Calculated properties

Formula; Symmetry; System; Method; Remark; Result
ZrC; Fm-3m; Pt on C's site, rich limits set by the pure elements or spontaneous vacancies, ignoring other compounds; optB86b-vdW on r2SCAN geometries; not checked against measurements; "heat of solution of bulk platinum at the Zr-rich limit 2.21 eV; heat of solution of bulk platinum at the C-rich limit 3.40 eV"
a-Ga-Zn-O (cation ratio Ga:Zn = 1:1); -; "O atom (neighbours Ga at 1.86 Å (which has 3 O), Ga at 1.91 Å (4 O), Zn at 1.98 Å (4 O); 2.84 Å from the defect) at an O vacancy holding one H (charge -1; as H on metal; the missing O was bonded to 1 Ga and 3 Zn; nearest metals Ga at 1.8 Å, Zn at 2.6 Å, Zn at 2.6 Å, Zn at 2.7 Å and Ga at 2.8 Å)"; HSE06 ΔSCF on r2SCAN geometries; "not checked against measurements; a learned potential made the glass; metals trap two of the electrons; includes a lasting rearrangement of the glass; without the cell's charged background, about 0.2 eV higher per unit of positive charge"; O 1s chemical shift in binding energy, referenced to the average of all O sites in the defect-free film 0.32 eV
wurtzite ZnO; P63mc; Pt dopant on a Zn site, q = 0, 2 unpaired spins, Pt displaced off-site, Nd = 1×10²⁰ cm⁻³; PBEsol (partly with r2SCAN force constants) + T-matrix and Boltzmann transport; "the same calculation in r2SCAN missed its lab check; leaves out scattering by the defect's spin or reorientation; sensitive to a small gap between the defect's levels"; "mean phonon scattering rate at 1.5 THz due solely to defect-induced IFC changes 84 ns⁻¹; mean phonon scattering rate at 2 THz due solely to defect-induced IFC changes 33 ns⁻¹; mean phonon scattering rate at 3 THz due solely to defect-induced IFC changes 45 ns⁻¹; mean phonon scattering rate at 4 THz due solely to defect-induced IFC changes 54 ns⁻¹"
gas-phase dissociative ionization e⁻ + Ir(iPr-amd)(C2H4) → Ir(iPr-amd) + C2H4⁺ + 2 e⁻; -; iPr-amd: N,N'-diisopropylacetamidinato; r2SCAN-D4//ωB97X-D3(BJ); not checked against measurements; thermodynamic threshold (T = 0 K) 12.88 eV
Si vacancy near the Al2O3/Si(001) interface; -; in Si, 8.6 Å from interface 1 (upper Si(001) face in contact with Al2O3), site coordinated by 4 Si; r²SCAN; "one site in one model; a nearby site is lower; a lower state of another sort isn't counted; the same calculation in HSE06 missed its lab check"; effective Hubbard correlation energy U of the defect at charge +1 0.49 eV
ZrSiO4; I41/amd; O vacancy complexed with a H interstitial, charge 0, spin 1/2, about Cs symmetry, nucleus: Si with 1 H at 1.47 Å and 3 O at 1.61 to 1.62 Å, 3.2 Å from the atom with the most spin; DD-PBE0 on HSE06 geometries; "this charge is never the stable one; the isotropic part lacks core polarization"; "Fermi-contact hyperfine coupling a for silicon-29 -225 MHz; anisotropic ²⁹Si hyperfine constant b (A∥ = a + 2b) -5.87 MHz"
Au at the coincidence boundary between Ru (0001) and trigonal α-quartz SiO2 (0001) terminated by O; -; one impurity atom per 0.82 nm², near-coincidence match of 13:4 surface cells, in-plane rotation 13.9°, misfit accommodated by straining SiO2 -0.9% and -0.9%; r²SCAN; "this method missed its lab check; an idealized interface, with no sites tried inside the SiO2; the fracture surfaces are metastable; the bare oxygen-rich face may have a lower form"; "solute-induced change in the work of separation per solute atom in the Rice-Wang model, solute on the Ru side after fracture (negative = embrittling) -0.64 eV; solute-induced change in work of separation, with the solute on the Ru side after fracture -0.12 J/m^2"
B-Nb2O5; -; Au interstitial; r2SCAN with HSE06 band edges; "a lower state may be missing; such peaks were too low in GaN"; PL peak position for radiative hole capture by the +2 charge state 1.00 eV
corundum (Al2O3); -; Ga dopant on an Al site complexed with the O vacancy, charge +1, spin 1/2, about C1 symmetry, nucleus: O with 3 Al at 1.86 to 1.97 Å and 1 Ga at 1.90 Å, 1.9 Å from the atom with the most spin; HSE06; "this charge is never the stable one; the sign means little, as η is near 1"; "¹⁷O quadrupole coupling constant 2.71 MHz; η 0.95"
amorphous multicomponent oxide with In, Ga and Zn cations in a mole ratio of 1:4:1; -; "O atom (of a hydroxyl; neighbours Zn at 2.09 Å (which has 4 O), In at 2.13 Å (5 O), Zn at 2.22 Å (5 O); H at 1.041 Å; 1.04 Å from the defect) at interstitial H (charge -1; as a hydroxyl; nearest metals Zn at 2.4 Å, Ga at 2.5 Å, In at 2.6 Å, Zn at 2.7 Å and Zn at 2.7 Å)"; r²SCAN; "such values missed their lab check; a learned potential made the glass; it may ionize in a larger cell; metals trap two of the electrons, and in HSE06 such forms are almost never as stable as charge +1"; "oxygen-17 quadrupolar coupling C_Q -2.16 MHz; quadrupole asymmetry parameter η 0.18"
GaAlSb2; P-4m2; Bi on Al's site, an ordered alloy, in the growth that favours it most, with chemical potentials relative to the elements of -0.03 eV for Bi and -0.48 eV for Al; r2SCAN+rVV10 with HSE06 band edges; not checked against measurements; "energy of formation for net charge +2 with the electron chemical potential at the VBM 0.67 eV; energy of formation for net charge +1 with the electron chemical potential at the VBM 0.84 eV; energy of formation for net charge 0 with the electron chemical potential at the VBM 1.46 eV; energy of formation for net charge -1 with the electron chemical potential at the VBM 3.12 eV; energy of formation for net charge -2 with the electron chemical potential at the VBM 4.54 eV; formation energy ΔEf with the Fermi level at the center of the bandgap 1.39 eV"
amorphous Al2O3 on amorphous InGaZn4O7; -; "Al atom (bonded to 5 O at 1.80 to 1.92 Å; 2.3 Å from the defect's centre; 2.1 Å into the amorphous Al2O3 from the interface) at an O vacancy with added F (charge +1; 2.1 Å into the amorphous Al2O3 from the interface) in a stack"; r2SCAN ΔSCF on HSE06 geometries; "atoms' shifts narrowly missed their lab check; one small model of the interface; the frozen core made Al's shifts 12% off in test molecules"; Al 2p BE shift vs. the same atom without the defect 0.56 eV
the reaction CH3CH(CH3)OH* → CH3CH(CH3)O* + H* on Rh(111) precovered with 1.9 acac per nm²; -; 1.57 nm² cell, acac: acetylacetonate; rev-vdW-DF2; "this method missed its lab check on clean surfaces' barriers; the barrier may be too high, as the path starts above the reactants' lowest state; any barrier to entering the layer is left out"; apparent activation barrier, referenced to the gas-phase reactant 0.02 eV
COOH on ruthenium(0001) with a chd precoverage of 1.9 per nm²; -; 1.59 nm² cell, chd: 1,3-cyclohexadiene; optB88-vdW//rev-vdW-DF2; the same calculation in rev-vdW-DF2 missed its lab check on clean surfaces; formation energy taking H2O(g), CH4(g) and H2(g) as reference states 0.95 eV
Zn-substituted rocksalt CaO (2 Zn_Ca per 16-f.u. cell); -; one quasi-random cell, stress-free, space group Fmm2, pseudocubic axes a ≤ b ≤ c, single domain at 0 K and fixed strain; r2SCAN+rVV10 with PBEsol's Born charges and ε∞; "this method missed its lab check; functionals disagree on whether it's polar"; "directionally averaged static relative permittivity εr 36.7; static relative permittivity along the a axis 28.1; static relative permittivity along the b axis 41.0; εc(0) 41.0"
HfZrO4; Pc; Sc on Hf's site next to a vacancy of O, on the O site with 2 Hf + 2 Zr neighbours at a mean 2.19 Å, net spin 0 μB at charge -1 and 1 μB at charge -2; HISS; "the pair isn't bound at some charges; this method missed its lab check"; "double acceptor level (-/2-) above Ev 6.07 eV; double acceptor level (-/2-) below Ec 0.42 eV"
a-In-Zn-O (cation ratio In:Zn = 1:1); -; "O atom (bonded to 1 In and 3 Zn; 3.08 Å from the defect) at interstitial H (charge -1; as a hydroxyl; nearest metals In at 2.6 Å, Zn at 2.6 Å, In at 2.6 Å, In at 2.9 Å and Zn at 2.9 Å)"; r²SCAN; "not checked against measurements; a learned potential made the glass; metals trap two of the electrons, and in HSE06 such forms are almost never as stable as charge +1; includes a lasting rearrangement of the glass; without the cell's charged background, about 0.2 eV higher per unit of positive charge; with the core hole its sign may differ"; "O 1s binding energy shift without final-state effects, relative to the O average in the defect-free film 0.15 eV; initial-state ΔBE(O 1s) vs. the same atom without the defect 0.08 eV"
extra Cd atom in porous OSG (SiCOH) with CH3:Si = 2:3; -; electron chemical potential at midgap; r2SCAN+rVV10 on r2SCAN geometries; "not checked against measurements; the glass is a bond-switching model; no lower charge was tried"; preferred charge state 0.00 e
ZnMgSe2; P-4m2; Ru dopant on a Zn site, ordered phase of the alloy; r2SCAN+rVV10 with HSE06 band edges; a further charge may be stable; "highest stable charge state 2 e; lowest charge state that is stable -1 e"
Sr,Ta-codoped polar orthorhombic HfO2 (Pca2₁) with 3.12% Sr and 6.25% Ta on the cation sites; -; σ = 0, Hf29Ta2SrO64 SQS (one configuration), monodomain, direction 1 = longest axis, direction 3 = +P defined from the fluorite structure; LDA; not checked against measurements; "piezoelectric charge constant d33 -2.6 pm/V; piezoelectric charge constant d31 -1.7 pm/V; piezoelectric charge constant d32 -1.7 pm/V; piezoelectric charge constant d15 -1.4 pm/V; piezoelectric charge constant d24 8.0 pm/V; clamped-film piezoelectric coefficient d33,f along c -3.86 pm/V"
amorphous In2O3; -; "H atom (neighbours In at 1.87 Å (which has 5 O), In at 2.08 Å (3 O), In at 2.38 Å (5 O); nearest O at 2.48 and 2.66 Å) at an O vacancy holding one H (charge -1; as H on metal; the missing O was bonded to 3 In; nearest metals In at 1.7 Å, In at 1.9 Å, In at 2.2 Å, In at 3.3 Å and In at 3.7 Å)"; LAK on r2SCAN geometries; "such values missed their lab check, which had only other elements; a learned potential made the glass; the structure isn't a minimum in HSE06; it may ionize in a larger cell; metals trap two of the electrons, and in HSE06 such forms are almost never as stable as charge +1"; "C_Q(²H) 0.041 MHz; quadrupole asymmetry parameter η 0.47"
pristine β-Ga2O3(010); -; "C atom (bonded to 3 H and Si; one of 3 alike) of intact adsorbed SiMe3(NMe2), surface concentration Γ = 0.73 nm⁻²"; r2SCAN+rVV10; the surface is metastable, as it has a lower form; "length of the C–H bond 1.09 Å; length of the C–Si bond 1.86 Å; height h above the top non-H atom of the adsorbate-free slab 2.3 Å"
aqueous reaction of water with the SiGe model cluster SiH2(GeH3)-GeH3 that breaks the Si–Ge bond; -; pure water, 6 explicit water molecules added, via the associative pathway; PBE0-D3(BJ)/SMD//B3LYP-D4; "this method missed its lab check; ωB97M-V's barriers for Ge and SiGe are far above those from measured etch rates"; "ΔG‡ at 25 °C (maximum rise in G from the reactants or any prior minimum) 100.3 kJ/mol; common logarithm of the transition-state theory (TST) rate per bond per second in pure water at 25 °C -4.8"
a-Ga-Zn-O (cation ratio Ga:Zn = 5:1); -; "O atom (bonded to 3 Ga; 2.19 Å from the defect) at an O vacancy (charge +2; the missing O was bonded to 2 Ga and 1 Zn; nearest metals Zn at 2.2 Å, Ga at 2.4 Å, Ga at 2.9 Å, Zn at 3.3 Å and Ga at 3.3 Å)"; LAK on r2SCAN geometries; "such values missed their lab check; a learned potential made the glass; includes a lasting rearrangement of the glass"; oxygen-17 quadrupolar coupling C_Q 3.82 MHz
the gas-phase dissociation Se(OH)(OtBu)⁺ → Se(OH) + OtBu⁺ (rearranged); -; -; ωB97M-V//ωB97X-D3(BJ); not checked against measurements; dissociation energy D_0 0.23 eV
amorphous multicomponent oxide with In, Ga and Zn cations in a mole ratio of 2:2:1; -; "In atom (bonded to 5 O; 2.80 Å from the defect) at interstitial H (charge -1; as a hydroxyl; nearest metals In at 2.6 Å, Ga at 2.7 Å, In at 2.8 Å, Ga at 2.8 Å and In at 2.8 Å)"; LAK on r2SCAN geometries; "such values missed their lab check, which had only other elements; a learned potential made the glass; metals trap two of the electrons, and in HSE06 such forms are almost never as stable as charge +1; includes a lasting rearrangement of the glass"; ¹¹⁵In quadrupolar coupling constant C_Q 176 MHz
vitreous SrTiO3; -; reaction Sr-O + HCl → Sr-Cl + H-O of one molecule with one Sr-O bond, at one typical 2.48 Å bond of the attacked SrO6 unit, leaving-group O attached to 1 Ti and 3 Sr, its other bonds at 99°, 110° and 149° to this one; PBE0-D3(BJ) on r2SCAN+rVV10 geometries; a learned potential made the glass; calculated E_LUMO − E_HOMO at Γ for the starting cell without the molecule 5.25 eV
bare W(110); -; "C atom (bonded to 3 H and C; one of 2 alike) of intact adsorbed AlMe2(OiPr), coverage 0.88 per nm²"; r2SCAN+rVV10; at best metastable, as a reacted form is lower; "length of the C–H bond 1.09 Å; C-C bond distance 1.51 Å; height h above the top non-H atom of the adsorbate-free slab 3.8 Å"
anatase TiO2; -; Ni dopant on a Ti site, charge -2, spin 1, about D2d symmetry, nucleus: O with 2 Ti at 1.86 to 1.87 Å and 1 Ni at 2.09 Å, 2.09 Å from the atom with the most spin, mean of 2 alike; HSE06; -; "¹⁷O principal hyperfine coupling constant (smallest in magnitude) -13.4 MHz; ¹⁷O principal hyperfine coupling constant (middle by magnitude) -13.7 MHz; oxygen-17 hyperfine interaction tensor eigenvalue farthest from zero -27.0 MHz; core correction A1c to the ¹⁷O Fermi-contact hyperfine coupling 2.92 MHz"
initially bare 4H-SiC(11-20) slab + 7.5 I nm⁻²; -; 1.07 nm² supercell; r2SCAN+rVV10; -; "Q_Bader (mean, before modification) of surface C that ends up bonded to 1 added I -2.78 e; mean QTAIM (Bader) atomic charge of surface C in the modified surface, 1 added I attached -2.21 e; mean C–Si back-bond length before modification, for back bonds that stay intact, surface C bonded to 1 of the added I 1.799 Å; mean bond distance from surface C carrying 1 added I to its back-bonded Si neighbours, intact bonds, after modification 1.891 Å"
a 4-atom Ti cluster on α-cristobalite SiO2(101) with 2.4 OSiMe3 and 2.4 OH per nm²; -; lowest heaped or upright form; r2SCAN+rVV10; "may include a change of the surface itself; an atom lies within the surface"; "shortest Ti-Ti distance in the cluster 2.09 Å; shortest distance to a surface O atom 2.10 Å; cluster charge by Bader (QTAIM) partitioning 2.44 e; Σm_Hirshfeld over the cluster atoms (spin only) 1.7 μ_B; adhesion energy relative to the free cluster frozen in its supported geometry (positive = bound) 3.66 eV"
a single Ir adatom on Al(111) under 3% of biaxial tension; -; -; transition-state theory on r2SCAN+rVV10; "not checked against measurements; the adatom is metastable, as it's lower once it enters or rearranges the surface; it's partly embedded in the top layer; the prefactor is assumed, and may be tenfold off; only a scale, as the barrier is under 3 kT"; "exchange rate per path with a surface atom at 25 °C 2.5e+12 s⁻¹; exchange rate per path with a surface atom at 100 °C 3.8e+12 s⁻¹; exchange rate per path with a surface atom at 250 °C 6.5e+12 s⁻¹; exchange rate per path with a surface atom at 400 °C 9.4e+12 s⁻¹"